Simulation summary

Ti₄₈W₁₂N₄₀ (amorphous), melt-quench model; r²SCAN on PBEsol geometries (remark: a learned potential made the glass); approximate fractional Ti character of the projected DOS at ε_F 75 %; approximate fractional W character of the projected DOS at ε_F 19 %; approximate fractional N character of the projected DOS at ε_F 6 %
α-cristobalite SiO₂(101) with 4.9 single Si-OH groups per nm², reaction O-Ni(iPr-amd)* + H2O + H2O → O-Ni(OH)* + HiPr-amd + H2O (co-reactant's ligand exchange; following O-H* + Ni(iPr-amd)2 → O-Ni(iPr-amd)* + HiPr-amd; the grafted Ni is bonded to one O and one OH of the surface; iPr-amd = N,N'-diisopropylacetamidinato), lateral cell area of 1.63 nm²; transition-state theory on HSE06-D3(BJ)//r²SCAN+rVV10 (remark: r2SCAN+rVV10 missed its lab check on barriers; a higher saddle may lie on the way; a spin crossing wasn't calculated; the products lie above the transition state; the reference surface isn't in its lowest form; the reference surface relaxed to a lower form); log k (base 10, s⁻¹) referenced to the adsorbed state, T = 100 °C 8.2; log k (base 10, s⁻¹) referenced to the adsorbed state, T = 200 °C 9.3; log k (base 10, s⁻¹) referenced to the adsorbed state, T = 300 °C 10.0; log k (base 10, s⁻¹) referenced to the adsorbed state, T = 400 °C 10.5
aqueous HF + H₃O⁺ etch step on an oxidized Nb nitride surface (cluster NbO(OH)₂-NHNbO(OH)₂, Nb-N bond broken), pathway with the new ligand coordinating to the metal first, 3 additional explicit waters, preformed etchant complex at 1 mol/L; LC-ωPBE-D3(BJ)/SMD//B3LYP-D4 (remark: this method missed its lab check; includes the metal's uptake of water; the metal may hold too few waters; forms with a further bridge, which can be much lower, were left out); Gibbs energy change ΔG for forming the prereaction complex from the separated reactants at 25 °C -89.7 kJ mol⁻¹; ΔG at 25 °C from the separated reactants to the first transition state (Nb–F bond formation with hydrogen transfer) -79.3 kJ mol⁻¹; Gibbs free energy change ΔG on going from the separated reactants to the second TS (Nb–N scission) at 25 °C -101.7 kJ mol⁻¹
amorphous In-Ga oxide (In:Ga = 3:1), Ga atom (bonded to 4 O; 2.83 Å from the defect) at an O vacancy holding one H (charge +1; as H on metal; the missing O was bonded to 3 In; nearest metals In at 2.2 Å, In at 2.5 Å, In at 2.6 Å, In at 2.8 Å and Ga at 3.0 Å); r2SCAN (remark: not checked against measurements; a learned potential made the glass; without the cell's charged background, about 0.2 eV higher per unit of positive charge; with the core hole its sign may differ); initial-state ΔBE(Ga 1s) vs. the Ga mean in the defect-free film 0.04 eV; Ga 1s binding energy shift without final-state effects, relative to the same atom in the absence of the defect -0.01 eV
the reaction chd* → cyclo[CH2CHCHCHCHCH]* + H* on Ru(0001) precovered with 2.5 acac per nm², 1.59 nm² cell, acac: acetylacetonate, chd: 1,3-cyclohexadiene; rev-vdW-DF2; C-H bond length in the transition state (breaking bond) 1.38 Å; transition-state imaginary-mode wavenumber with immobile slab atoms, sign dropped 483 cm-1; net adsorbate charge at the transition state from Bader analysis -0.33 e
hydroxylated m-HfO₂(001) at a bridging OH coverage of 7.6 nm⁻², Mo atom (in MoO2; bonded to 2 O, and to 3 O of the surface) of the adsorbed product of the step O-H* + O-MoO2Cl* → (O)2MoO2* + HCl (earlier: MoO2Cl2 binds at O-H and loses Cl as HCl), surface concentration Γ = 0.95 nm⁻²; r²SCAN on r²SCAN+rVV10 geometries (remark: the product may have lower forms; less sure, as electrons probably drifted into a level that the hole pulls down); net Bader charge of the core-ionized molybdenum atom, core-hole charge included 2.40 e; increase in the adsorbate's Bader electron population with the core hole (an overestimate of the charge transfer) 0.76
amorphous phase of In-Ga-Zn-O with 3:1:1 cation stoichiometry, Ga atom (bonded to 5 O; 3.05 Å from the defect) at interstitial H (charge -1; as a hydroxyl; nearest metals Zn at 2.3 Å, In at 2.5 Å, Zn at 2.5 Å, In at 2.7 Å and In at 3.0 Å); r2SCAN (remark: such values missed their lab check; a learned potential made the glass; metals trap two of the electrons, and in HSE06 such forms are almost never as stable as charge +1); ⁷¹Ga NMR quadrupolar coupling parameter C_Q -28.8 MHz; quadrupolar asymmetry 0.31
bilayer of GaSe-type GaInS2 (S-Ga-In-S from the bottom) on GaSe in AbbA CaaC stacking, stacking listed bottom to top, anions in uppercase, layers strained to a common in-plane lattice constant; rev-vdW-DF2 (remark: not checked against measurements); change in electrostatic potential from the bottom vacuum to the top vacuum -334.8 mV; ω_shear (rigid layers) 14.1 cm-1; layer-breathing phonon frequency with the layers treated as rigid 26.0 cm-1
second TS in the aqueous Si-O bond-breaking reaction between H₃PO₄ and the SiF₃-OSi(OH)₃ cluster model of SiO₂, 4 further explicit waters, etchant at 1 mol/L, associative path; at this point: Si-O forms; B3LYP-D4/C-PCM; Si–O(leaving group) distance 1.685 Å; modulus of the imaginary frequency ω_i 73 cm-1; Si···O distance for the bond being formed 2.899 Å; attack angle relative to the bond to the leaving group 74 °
α-alumina, complex of Mg at the Al position and an Al-site vacancy (Mg(Al)–V(Al)), most stable configuration of each charge state; HSE06 (remark: the spin is unsure; the pair may not be bound; the supercell may bias an open shell's anisotropy; its two charges lie on unlike sites or axes; not checked against measurements); thermodynamic transition level ε(-1/-2) relative to the valence band maximum at a hydrostatic volumetric strain of -1.5% 1.880 eV; thermodynamic transition level ε(-1/-2) relative to the valence band maximum at a hydrostatic volumetric strain of +1.5% 1.712 eV; (-1/-2) charge transition level above the VBM at -2% biaxial strain in the (001) plane 1.664 eV; (-1/-2) charge transition level above the VBM at -1% strain under uniaxial stress along [100], most favorable defect orientation 1.800 eV; (-1/-2) charge transition level above the VBM at +1% strain under uniaxial stress along [100], most favorable defect orientation 1.781 eV
the gas-phase dissociative electron attachment e⁻ + LaCl2(OSiMe3) → LaCl(OSiMe3) + Cl⁻; ωB97M-V//ωB97X-D3(BJ) (remark: not checked against measurements); thermodynamic threshold energy at 0 K 1.79 eV
substitutional N on the O site in amorphous Ga-Zn-O (Ga:Zn = 1:2), at an O position whose bonds measured 1.86 and 1.88 Å to Ga and 1.96 Å to Zn before the defect was introduced; HSE06 (relaxed in HSE06) (remark: a learned potential made the glass; not checked against measurements, and a related check on crystals missed; the RPA puts such levels lower in energy; one site in one model); transition level ε(−/+) measured down from the CBM 1.41 eV
monoclinic zirconia, complex of Ga at the Zr position and Nb at the Zr position (Ga(Zr)–Nb(Zr)), most stable configuration of each charge state; HSE06 (remark: not checked against measurements); algebraically smallest eigenvalue of P_ij, the elastic dipole tensor, in the 0 charge state (positive if the crystal expands) -14.9 eV; second-largest principal component of the elastic dipole tensor for charge state 0 (positive if the defect expands the lattice) -9.5 eV; largest eigenvalue of the defect force-dipole tensor at charge 0 (positive when the defect expands the lattice) -3.7 eV
initially bare Al(100), then modified (added O: 6.3 per nm²), recoil ejection of O from the surface, kick along the outward normal to the O atom, which has 3 O-Al bonds to the surface and is outermost, 1.27 nm² cell at 0 K; PBEsol on r²SCAN geometries (remark: the same calculation in r2SCAN missed its lab check on differences between elements' cohesive energies); unrelaxed removal energy of neutral O (all atoms fixed) 8.93 eV
reactant complex of the gas-phase reaction Ru(dmpd)2 + Si(OH)(NH2)3 → Ru(OSi(NH2)3)(dmpd) + Hdmpd, singlet; second reactant: a molecular model of a silanol on nitride; surface modeled: silicon nitride; Hdmpd: 2,4-dimethyl-1,3-pentadiene, dmpd: 2,4-dimethylpentadienyl; ωB97X-D3(BJ); r_Ru–C (bond cleaved in the reaction) 2.16 Å; bond order (Mayer) of the Ru–C bond broken on going from reactants to products 2.72; r_H–O (bond cleaved in the reaction) 0.97 Å; bond order (Mayer) of the H–O bond broken on going from reactants to products 0.85; d(Ru–O) for the bond formed by the reaction 3.69 Å; Mayer bond order of the Ru–O bond formed in the reaction 0.02
SiF₂I₂(a) → SiFI₂(a) + F(a) on Ti₅Si₃(0001)-Si/Ti; rev-vdW-DF2 (remark: the program warned about an electronic state; the barrier may be too low, as DFT didn't follow the whole path; it probably has a faster way to split); Si-F bond length in the transition state (breaking bond) 2.38 Å; transition-state imaginary-mode wavenumber with immobile slab atoms, sign dropped 70 cm-1; net adsorbate charge at the transition state from Bader analysis -1.26 e; E_ZPE(TS) − E_ZPE(IS) -0.01 eV
4H-silicon carbide, Nb at the Si position (Nb(Si)), 4H polytype, quasi-cubic Si site, q = -1, spin moment 2 μ_B, defect density 1e20 cm⁻³, without phonon-carrier scattering, isotropic average; HSE06 (partly with r²SCAN force constants) + T-matrix and Boltzmann transport (remark: the same calculation in r2SCAN missed its lab check on dopants that give free carriers; leaves out scattering by the defect's spin or reorientation; rough, as its electronic state depends on the k-points); phonon thermal conductivity at 300 K with the defect's mass mismatch but unchanged force constants 206 W/m-K
wurtzite GaN (space group P63mc), F on N's site next to Mn on Ga's site, charge +1, spin 5/2, about Cs symmetry, nucleus: Ga with 4 N at 1.90 to 1.97 Å, 3.2 Å from the atom with the most spin, mean of 2 alike; HSE06; Voronoi spin population of the atom 0.011 electrons; spin-up minus spin-down s occupation in the atom's PAW sphere 0.003 electrons; integrated p spin density inside the atomic PAW sphere 0.004 electrons; atomic d spin population ρ_d (PAW sphere) 0.003 electrons
amorphous ZnSnO3, reaction Zn-O + H2O → Zn-OH + H-O of one molecule with one Zn-O bond, at one 2 Å bond picked for a low transition state, with the attacked Zn bonded to 4 O, and the leaving O to 2 Zn and 1 Sn at angles of 97° and 125° to the bond, at the transition state; r²SCAN+rVV10 (remark: a learned potential made the glass; other bonds change too); partial charge of the attacked zinc from Bader analysis 1.33 e; leaving O Bader charge -1.31 e; Bader charge on the O atom of the molecule -1.33 e; Bader charge q(H) of the transferred atom 0.64 e
vapor-phase conversion of RuHF₄ and BH₃ into RuH₂F₃ and BH₂F by exchange of ligands; CCSD(T)//ωB97X-D3(BJ) (ωB97X-V for some structures) (remark: not checked against measurements; a lower saddle may exist; its basis overbinds saddles with such heavy atoms, so the barrier is probably too low); enthalpy of TS 2 of 2 at 298 K relative to the separated reactants, quartet surface -38.2 kJ mol⁻¹
gas-phase dissociative ionization e⁻ + Hf(OMe)4(SMe2) → Hf(OMe)4 + Me2S⁺ + 2 e⁻; ωB97M-V//ωB97X-D3(BJ) (remark: not checked against measurements); thermodynamic threshold energy at 0 K 8.99 eV
Zn-substituted AlAs (F-43m, 3.12% Zn occupancy on the Al site, 6.8×10²⁰ cm⁻³), neutral dopants in a periodic supercell, undoped r2SCAN lattice parameters, without SOC; TASK on r²SCAN geometries (remark: not checked against measurements); number of free holes per dopant atom 1
free-standing (101)-oriented anatase TiO₂ film (I41/amd, 6 cation layers thick), bare 2×1 supercell of 39 Å² with 2 La substituting for Ti and 1 O vacancy, dopants in cation layer 2 from the surface; one-shot HSE06 on r²SCAN+rVV10 orbitals and geometries (remark: not checked against measurements; the k-mesh can miss a band edge); dopant-side surface ionization potential 8.07 eV; ionisation potential of the surface furthest from the dopants 8.40 eV
Ta₄N₅ (space group I4/m, no. 87), Ti impurity, chemical potentials bounded by the elemental phases or spontaneous vacancy formation, competing compounds not considered; RPBE on r²SCAN geometries (remark: not checked against measurements); activation energy for interstitial diffusion at equilibrium under Ta-rich conditions, referenced to the most stable site 5.47 eV; activation energy for interstitial diffusion at equilibrium under N-rich conditions, referenced to the most stable site 7.23 eV